First-principles data

harmonic transition-state theory on optB88-vdW//rev-vdW-DF2 run on reaction Cu(P(CH3)3)(acac)* → Cu(P(CH3)3)* + acac* on Al/Cu-terminated θ-CuAl2(101), acac: acetylacetonate (remark: the same calculation in rev-vdW-DF2 missed its lab check on barriers; no saddle, as the path falls straight to the products) finished: log10 of the forward rate constant in s⁻¹ (200 °C) = 11.3, log10 of the forward rate constant in s⁻¹ (300 °C) = 11.4, log10 of the forward rate constant in s⁻¹ (400 °C) = 11.5, log10 of the backward rate constant in s⁻¹ (300 °C, per site at unit coverages) = 2.3, log10 of the reaction probability per collision from the gas (300 °C) = 0.0
harmonic transition-state theory on r2SCAN+rVV10//rev-vdW-DF2 run on the reaction CHCHCH* → CHCHC* + H* on Rh(100) (remark: the same calculation in rev-vdW-DF2 missed its lab check on barriers) finished: log10 of the forward rate constant in s⁻¹ (200 °C) = 5.7, log10 of the forward rate constant in s⁻¹ (300 °C) = 7.0, log10 of the forward rate constant in s⁻¹ (400 °C) = 7.9, log10 of the backward rate constant in s⁻¹ (300 °C, per site at unit coverages) = 7.0
harmonic transition-state theory on RPBE//rev-vdW-DF2 run on surface dissociation step CH2CCH* + * → CHCCH* + H* on Hf/N-terminated HfN(100) finished: log10 of the forward rate constant in s⁻¹ (200 °C) = 0.0, log10 of the forward rate constant in s⁻¹ (300 °C) = 2.2, log10 of the forward rate constant in s⁻¹ (400 °C) = 3.8, log10 of the backward rate constant in s⁻¹ (300 °C, per site at unit coverages) = 2.0
harmonic transition-state theory on r2SCAN+rVV10//rev-vdW-DF2 run on reaction cyclo[CCCHCHCHCH]* → CCHCHCHCHC* on Mo/Si-terminated tetragonal MoSi2(110) (remark: the same calculation in rev-vdW-DF2 missed its lab check on barriers) finished: log10 of the forward rate constant in s⁻¹ (200 °C) = -9.1, log10 of the forward rate constant in s⁻¹ (300 °C) = -5.2, log10 of the forward rate constant in s⁻¹ (400 °C) = -2.4, log10 of the backward rate constant in s⁻¹ (300 °C) = -7.3
harmonic transition-state theory on rev-vdW-DF2 run on reaction Ir(EtCp)* + H* → Ir* + EtCpH* on Ir(211), EtCpH: 1-ethylcyclopentadiene (remark: this method missed its lab check on barriers; an adsorbate's ring lies on the surface, and has nearly left its metal; the saddle is only one stage's, and another may be higher; DFT didn't follow the whole path) finished: log10 of the forward rate constant in s⁻¹ (200 °C, per site at unit coverages) = -2.1, log10 of the forward rate constant in s⁻¹ (300 °C, per site at unit coverages) = 0.6, log10 of the forward rate constant in s⁻¹ (400 °C, per site at unit coverages) = 2.6
harmonic transition-state theory on RPBE//rev-vdW-DF2 run on CH3CH2OH* decomposition to CH2CH2OH* and H* on the (110) face of molybdenum carrying 2.3 acetylacetonate groups per square nanometer, 1.75 nm² cell, acac: acetylacetonate (remark: the layer has a lower arrangement that the search missed; the reactant is unbound in this method, so this means little) finished: log10 of the forward rate constant in s⁻¹ (200 °C) = 0.5, log10 of the forward rate constant in s⁻¹ (300 °C) = 2.4, log10 of the forward rate constant in s⁻¹ (400 °C) = 3.8
harmonic transition-state theory on rev-vdW-DF2 run on reaction Zr(CH3CH(CH2)CH3)CpCl2* → ZrCpCl2* + CH3CH(CH2)CH3* on Al-terminated D023-ZrAl3(110) (remark: this method missed its lab check on barriers; the barrier may be too low, as DFT didn't follow the whole path) finished: log10 of the forward rate constant in s⁻¹ (200 °C) = 11.5, log10 of the forward rate constant in s⁻¹ (300 °C) = 11.7, log10 of the forward rate constant in s⁻¹ (400 °C) = 11.8, log10 of the backward rate constant in s⁻¹ (300 °C, per site at unit coverages) = 3.5
harmonic transition-state theory on optB88-vdW//rev-vdW-DF2 run on reaction Ru(dmbd)(CO)3* → Ru(dmbd)(CO)2* + CO* on Ru(10-15) precovered with 5.9 O per nm², 1.69 nm² cell, dmbd: 2,3-dimethylbutadiene (remark: the same calculation in rev-vdW-DF2 missed its lab check on clean surfaces' barriers; the search may have missed a lower arrangement of the layer; may be too fast, as any rise to the separated fragments isn't counted) finished: log10 of the forward rate constant in s⁻¹ (200 °C) = 11.8, log10 of the forward rate constant in s⁻¹ (300 °C) = 12.0, log10 of the forward rate constant in s⁻¹ (400 °C) = 12.1, log10 of the reaction probability per collision from the gas (300 °C, if the layer doesn't block it) = 0.0
harmonic transition-state theory on rev-vdW-DF2 run on O transfer from adsorbed CH3CH(CH)O to the Si/Ti-terminated C54-TiSi2(131) surface (unit cell with a < b < c) to give CH3CHCH* and O* (remark: this method missed its lab check on barriers) finished: log10 of the forward rate constant in s⁻¹ (200 °C) = 6.3, log10 of the forward rate constant in s⁻¹ (300 °C) = 7.6, log10 of the forward rate constant in s⁻¹ (400 °C) = 8.4, log10 of the backward rate constant in s⁻¹ (300 °C, per site at unit coverages) = -5.0
harmonic transition-state theory on RPBE//rev-vdW-DF2 run on surface step W(CH3)6* + H* → W(CH3)5* + CH4* on the Si-terminated (112) surface of tetragonal WSi2 with 7.2 pre-adsorbed H per nm², slab cell with a surface area of 1.24 nm² (remark: the layer rearranges into a higher form than its reference, and a lower one may exist; may be too fast, as any rise to the separated fragments isn't counted) finished: log10 of the forward rate constant in s⁻¹ (200 °C, per site at unit coverages) = 5.6, log10 of the forward rate constant in s⁻¹ (300 °C, per site at unit coverages) = 6.8, log10 of the forward rate constant in s⁻¹ (400 °C, per site at unit coverages) = 7.6
harmonic transition-state theory on r2SCAN+rVV10//rev-vdW-DF2 run on elementary step COOH* + * → CO* + OH* on Al-terminated NiAl(100) (remark: the same calculation in rev-vdW-DF2 missed its lab check on barriers) finished: log10 of the forward rate constant in s⁻¹ (200 °C) = 7.1, log10 of the forward rate constant in s⁻¹ (300 °C) = 8.2, log10 of the forward rate constant in s⁻¹ (400 °C) = 8.9, log10 of the backward rate constant in s⁻¹ (300 °C, per site at unit coverages) = -5.0
harmonic transition-state theory on rev-vdW-DF2 run on the reaction SiClCH3* → SiCH3* + Cl* on Si-terminated HfSi(210) (axes b < c < a) (remark: this method missed its lab check on barriers; the saddle has no imaginary mode on a rigid slab) finished: log10 of the forward rate constant in s⁻¹ (200 °C) = 11.9, log10 of the forward rate constant in s⁻¹ (300 °C) = 12.1, log10 of the forward rate constant in s⁻¹ (400 °C) = 12.2, log10 of the backward rate constant in s⁻¹ (300 °C, per site at unit coverages) = 12.0
harmonic transition-state theory on optB88-vdW//rev-vdW-DF2 run on the reaction SiH2Cl2* → SiHCl2* + H* on Si-terminated TaSi2(10-12) precovered with 9.2 Cl per nm², 1.53 nm² cell (remark: the same calculation in rev-vdW-DF2 missed its lab check on clean surfaces' barriers; the surface itself rearranges; the layer rearranges into a lower form than its reference; it may split as it lands; the layer has a lower arrangement that the search missed; the barrier may be too high, as the path starts above the reactants' lowest state; counts from the reactant's rearranged layer; the top may be too high, as its layer is in a higher form than the reactant's; may include a further rebuilding of the surface; the layer is metastable) finished: log10 of the forward rate constant in s⁻¹ (200 °C) = -14.4, log10 of the forward rate constant in s⁻¹ (300 °C) = -9.8, log10 of the forward rate constant in s⁻¹ (400 °C) = -6.6
harmonic transition-state theory on optB88-vdW//rev-vdW-DF2 run on reaction tmeda* → CH3N(CH3)CH2CH2* + N(CH3)2* on Al-terminated Ni2Al3(10-11), tmeda: tetramethylethylenediamine (remark: the same calculation in rev-vdW-DF2 missed its lab check on barriers) finished: log10 of the forward rate constant in s⁻¹ (200 °C) = 4.6, log10 of the forward rate constant in s⁻¹ (300 °C) = 6.3, log10 of the forward rate constant in s⁻¹ (400 °C) = 7.5, log10 of the backward rate constant in s⁻¹ (300 °C, per site at unit coverages) = -12.7, log10 of the reaction probability per collision from the gas (300 °C) = 0.0
harmonic transition-state theory on rev-vdW-DF2 run on the reaction CCHCHCC* → CHCHC* + C2* on Si/Ti-terminated Ti5Si3(0001) (remark: this method missed its lab check on barriers; the program warned about an electronic state) finished: log10 of the forward rate constant in s⁻¹ (200 °C) = 2.7, log10 of the forward rate constant in s⁻¹ (300 °C) = 4.5, log10 of the forward rate constant in s⁻¹ (400 °C) = 5.8
harmonic transition-state theory on r2SCAN+rVV10//rev-vdW-DF2 run on reaction TiCpCl3* + H* → TiCpCl2* + HCl* on Al-terminated Al3Ti(110) precovered with 17.1 H per nm², slab cell with a surface area of 1.4 nm² (remark: the same calculation in rev-vdW-DF2 missed its lab check on clean surfaces' barriers; the layer rearranges into a higher form than its reference, and a lower one may exist; the search may have missed a lower arrangement of the layer; may be too fast, as any rise to the separated fragments isn't counted) finished: log10 of the forward rate constant in s⁻¹ (200 °C, per site at unit coverages) = -15.5, log10 of the forward rate constant in s⁻¹ (300 °C, per site at unit coverages) = -10.4, log10 of the forward rate constant in s⁻¹ (400 °C, per site at unit coverages) = -6.8